## cubic gallium monoarsenide, Ga-site Fe (FeGa), 1 of 16 replaced
r2SCAN results
total magnetization of the cell: 4.997 μB
max. atomic spin moment ms: 3.579 μB

## zinc blende cadmium(II) telluride(110), film thickness 4.5 Å
PBEsol results
remark: doubtful: it includes the strain energy of another functional's geometry
surface energy per unit area: 0.24 J/m²

## Sb3AsN4, sheet
HSE06 results
remark: doubtful
VBM depth below vacuum: 5.36 eV

## SnZnS2 (R3m), two-dimensional crystal, 2 monolayers
GLLB-SC results
hole eff. mass (directional harmonic avg.): 2.331 mₑ